Computed values

- zinc-blende gallium(III) arsenide, zirconium at the gallium position: DD-RSH-CAM (remark: this method missed its lab check) upper limit of the stable charge-state range 1 e, q_min (lowest stable charge state) 0.00 e
- hole-induced peroxide defect (self-trapped holes, net charge +2) in amorphous In-Ga-Zn oxide of atomic ratio In:Ga:Zn = 4:2:3, on atoms within a few Å of an O site at the top of the valence band, originally bonded to In at 2.10 Å, In at 2.11 Å, In at 2.17 Å, Zn at 2.34 Å, Fermi level at the conduction band minimum, against the perfect film: HISS (remark: a learned potential made the glass; not checked against measurements, and a related check on crystals missed; one site in one model) defect formation energy, q = +2 3.99 eV
- a parallel bilayer of MoSe2 sliding from AbA BcB to AbA CaC stacking, at +4% biaxial strain, sites lettered from the bottom, anions in capitals: optB86b-vdW (remark: not checked against measurements; sensitive to the choice of valence shells) energy per unit length of a shear soliton (FK model) 0.850 eV/nm, E_DW (tensile wall, FK model) 1.370 eV/nm, domain wall width w_tensile (FK model) 5.14 nm
- an O vacancy holding one H in amorphous InGaZnO4 of low density (4.75 g/cm³), charge +1, with H bonded to In at 2.03 Å, In at 2.07 Å, In at 2.35 Å, and 2.64 Å from the nearest O: r2SCAN meta-GGA (remark: a learned potential made the glass; this method's wavenumbers just missed their lab check) highest harmonic wavenumber of H 1044 cm-1, Q_B(H) -0.49 e
- dissociation step Al(N(CH₃)₂)Cl_ads → Al(N(CH₃)₂)_ads + Cl_ads at the Al/Ni-terminated (110) face of NiAl: harmonic transition-state theory on r2SCAN+rVV10//rev-vdW-DF2 (remark: the same calculation in rev-vdW-DF2 missed its lab check on barriers) base-10 logarithm of the forward reaction rate constant in s⁻¹ at 200 °C 3.1, base-10 logarithm of the forward reaction rate constant in s⁻¹ at 300 °C 5.0, base-10 logarithm of the forward reaction rate constant in s⁻¹ at 400 °C 6.4, base-10 logarithm of the per-site reverse rate constant in s⁻¹ at 300 °C and unit coverages 11.7
- t-Hf₀.₅Zr₀.₅O₂ (100) slab in vacuum (P42/nmc, 8 cation layers), indexed with a = 3.6 Å, b = 3.6 Å, c = 5.2 Å, Hf and Zr on alternating planes, each surface with 3 NH in place of O per 37 Å²: r2SCAN+rVV10 (remark: the same calculation in HSE06 missed its lab check; it may have no barrier to the lower form; sensitive to the arrangement of H; only metastable; the k-mesh can miss a band edge) mean bulk-based ionization potential (IP) of the top and bottom surfaces 5.49 eV
- diamond cubic silicon, carbon in an interstitial position: HSE06 hybrid DFT (remark: a lower state may be missing; this method missed its lab check on levels) emission FWHM at 300 K for electron capture in charge state +1 0.24 eV
- gas-phase reaction HfCpCl3 → HfCl3 + Cp: PBE0-D3(BJ) (remark: not checked against measurements) ΔH_rxn at 298 K 425.4 kJ mol⁻¹, Δ_rS(298 K, 1 bar) 215 J/(mol K)
- diamond-cubic germanium, silicon in an interstitial position: HSE06 hybrid DFT (remark: an unsure finite-size correction; a charge may not be stable; a lower state may be missing; spin-orbit coupling matters here, and is left out; this method missed its lab check) (0/+2) defect level above the top of the valence band 0.28 eV, (0/+2) defect level below the bottom of the conduction band 0.48 eV
- the gas-phase dissociative electron attachment e⁻ + Hf(OMe)4(CO) → Hf(OMe)3(CO)⁻ + OCH3: PBE0-D3(BJ)//ωB97X-D3(BJ) (remark: not checked against measurements) thermochemical threshold at 0 K 3.27 eV
- gas-phase dissociation Ru(CO)3(py)⁺ → Ru(CO)3 + pyridine⁺, py: pyridine: ωB97M-V//ωB97X-D3(BJ) (remark: not checked against measurements) dissociation energy at 0 K 4.50 eV
- one Mo atom on a free-standing pristine MoTe₂ monolayer with the trigonal prismatic 1H structure, as-landed position, N_sheet = 63 with PBC: HSE06+rVV10 on r2SCAN+rVV10 geometries HOMO energy relative to the vacuum level on the atom's side -4.20 eV, E_LUMO vs. vacuum level on the side with the atom -3.64 eV
- CH₃CC(ads) on β-Mo₂N(001) (Mo/N-term.): r2SCAN+rVV10//rev-vdW-DF2 (remark: the same calculation in rev-vdW-DF2 missed its lab check) E_form using CH₄ gas and H₂ gas as references 2.81 eV
- the reaction C2H5* → C2H4* + H* on Mo(111): harmonic transition-state theory on optB88-vdW//rev-vdW-DF2 (remark: the same calculation in rev-vdW-DF2 missed its lab check on barriers) base-10 logarithm of the forward reaction rate constant in s⁻¹ at 200 °C 8.3, base-10 logarithm of the forward reaction rate constant in s⁻¹ at 300 °C 9.1, base-10 logarithm of the forward reaction rate constant in s⁻¹ at 400 °C 9.7, base-10 logarithm of the per-site reverse rate constant in s⁻¹ at 300 °C and unit coverages 5.5
- gas-phase reaction BCl3 → BCl2 + Cl: r2SCAN-D4//PBE0-D3(BJ) (remark: not checked against measurements) ΔH_rxn at 298 K 481.4 kJ mol⁻¹
- Mg- and Ta-codoped o-ZrO₂ (Pca2₁), Mg at 3.12% and Ta at 6.25% of the cation sublattice, 0 GPa, Zr₂₉Ta₂MgO₆₄ quasirandom supercell, single configuration, single domain, 1-axis on the long axis, 3-axis on the polarization vector as defined from cubic fluorite: r2SCAN+rVV10 (remark: not checked against measurements) stiffness matrix element C44 86 GPa, stiffness matrix element C55 86 GPa, stiffness matrix element C66 122 GPa
- interstitial C at the coincidence interface of Al-terminated θ-CuAl2(001) with O-terminated α-quartz SiO2(0001), area per solute 1.08 nm², supercell with 3:5 surface cells, rotation angle 15°, in-plane strains in SiO₂ of 3.5% and -0.4%: DFT (PBEsol) (remark: not checked against measurements; an idealized interface, with no sites tried inside the SiO2; the partner has distorted) segregation energy at the most stable site, relative to an interstitial site in bulk CuAl₂ (negative = favourable) -0.92 eV
- tungsten disilicide (I4/mmm), (110) SF, fault vector 1/4[11̄1], 3% compressive strain normal to the plane, including work against the constant stress: LDA on r2SCAN geometries (remark: the same calculation in r2SCAN missed its lab check) planar fault energy 362 mJ/m²
- monoclinic hafnium dioxide (P2₁/c), cadmium at the hafnium position, N↑ − N↓ equivalent to 1 μB at q = +1 and 0 μB at q = 0: HSE06 hybrid DFT (remark: the same atoms are lower as another defect; such values missed their lab check) effective phonon energy ħΩ in charge state +1, along the +1/0 configuration coordinate 27 meV, energy released on relaxing charge state 0 from the equilibrium geometry of charge state +1 to its own 1.28 eV, Huang–Rhys factor on the q = 0 potential energy surface, starting from the q = +1 structure 35, effective phonon energy ħΩ in charge state 0, along the +1/0 configuration coordinate 31 meV, emission FWHM at 0 K for electron capture in charge state +1 0.55 eV
- Σ11 (110)/(-7 -7 12)[1-10] asymmetric tilt grain boundary in bcc W: DFT (PBEsol) (remark: not checked against measurements) work of separation 4.76 J m-2
- β-ZrF₄(100) bearing one additional ZrF₄ unit, reaction Zr* + 4 F* + 2 NH3(g) → ZrF4(NH3)2(g) at the added Zr atom (originally bonded to 6 F), periodic surface cell, 1.54 nm² in area: HSE06-D3(BJ)//r2SCAN+rVV10 (remark: not checked against measurements) overall reaction energy, normalized per atom removed -0.15 eV
- rutile TiO2 with 7 Sn for Ti in 8 formula units, one quasi-random cell, stress-free, space group Immm, the ideal rutile cell's axes a ≤ b: PBEsol on r2SCAN+rVV10 geometries (remark: not checked against measurements) average a-axis dynamical effective charge of oxygen -2.19 e, mean Born charge of oxygen in the b direction -2.19 e, mean Born effective charge Z*_cc of O -2.45 e
- m-ZrO₂ (1̄01) slab in vacuum (P21/c, 8 cation layers), clean film held at +1.5% biaxial lattice strain: LDA on r2SCAN+rVV10 geometries (remark: not checked against measurements) surface energy σ (mean of both faces, relative to the equally strained crystal) 1.42 J m-2, excess energy over the strain-free bulk monoclinic polymorph (P21/c) 446.3 meV per cation, E_bulk(parent crystal, same strain) − E_bulk(monoclinic P21/c, unstrained) 41.5 meV per cation, absolute vacuum-level difference between the two surfaces 0.00 eV
- Ti-site co-substituted α-PbO₂-type TiO₂ (1 Ba + 2 Ta, 16-f.u. cell), relaxed to zero stress, lowest-energy configuration sampled, SG C2: r2SCAN+rVV10 (remark: not checked against measurements; the α-PbO2-type cell is partly reconstructed; the α-PbO2-type cell's phonons weren't tested) length of the shortest cell axis 4.611 Å, length of the intermediate cell axis 5.008 Å, lattice constant along the longest crystallographic axis 5.530 Å, volume per formula unit 31.90 Å3, Δr_max from ideal atomic positions 0.86 Å